Computed values

Task: estimate the HSE06 (partly with r²SCAN force constants) + T-matrix and Boltzmann transport result for Al_Ge in diamond-cubic Ge (net charge -1 per defect, number density 1 x 10^20/cm^3, scattering by free charge carriers excluded) (remark: the same calculation in r2SCAN missed its lab check on dopants that give free carriers).
Answer: mean phonon-defect scattering rate τ⁻¹ at 0.5 THz from the force-constant perturbation VK alone 0.0060 ns⁻¹, mean phonon-defect scattering rate τ⁻¹ at 1 THz from the force-constant perturbation VK alone 0.11 ns⁻¹, mean phonon-defect scattering rate τ⁻¹ at 1.5 THz from the force-constant perturbation VK alone 0.78 ns⁻¹, mean phonon-defect scattering rate τ⁻¹ at 2 THz from the force-constant perturbation VK alone 11 ns⁻¹, mean phonon-defect scattering rate τ⁻¹ at 3 THz from the force-constant perturbation VK alone 14 ns⁻¹ and mean phonon-defect scattering rate τ⁻¹ at 4 THz from the force-constant perturbation VK alone 4.6 ns⁻¹

Q: What does r²SCAN ΔSCF on r²SCAN+rVV10 geometries give for a surface Ir atom (bonded to 9 Ir, and to C of the adsorbate; 0.1 Å above the adsorbate-free surface's top heavy atom; one of 3 alike) beside intact adsorbed CF on clean Ir(111) surface (surface concentration Γ = 0.98 nm⁻²) (remark: its lab check passed, but had no case like this)?
A: The Ir 4f7/2 core-level binding energy relative to EF (calibrated against one experimental peak) is 60.55 eV, the EB(Ir 4f7/2) − EB(substrate Ir 4f7/2) is -0.26 eV, the initial-state part of BE(Ir 4f7/2) − BE(substrate Ir 4f7/2) is -0.35 eV and the final-state relaxation term in BE(Ir 4f7/2) − BE(substrate Ir 4f7/2) is 0.09 eV.